Simulation summary

We ran PBEsol on CuAgTl₂Sn₄P₈ (C2) and found that its mean interatomic distance between copper and its 4 nearest neighbouring atoms is 2.292 Å and its mean interatomic distance between silver and its 4 nearest neighbouring atoms is 2.429 Å.

When Na₂CuF₄ (P2₁/c) is calculated with r2SCAN, the mean interatomic distance between copper and its 4 nearest neighbouring atoms is 1.913 Å.

When Cu₂NiO₄ (Imma) is calculated with PBEsol, the mean interatomic distance between copper and its 4 nearest neighbouring atoms is 1.925 Å.